Computed values

(100) boundary between ferroelectric domains with polarizations 180° apart in tetragonal Pb0.667Sr0.333TiO3, one random arrangement of 180 sites by r2SCAN on r2SCAN+rVV10 geometries (remark: not checked against measurements; its three steps pass no Sr) => mean barrier for sideways motion of the flat domain wall by one step 31 mJ/m²